Calculated properties

With MACE-MPA-0 (machine-learned potential), we obtain for PdCoO₂ delafossite (-2% [0001] uniaxial strain) an energy relative to the unstrained cell of 3.696 meV/atom and a uniaxial stress, positive in tension of -5.474 GPa.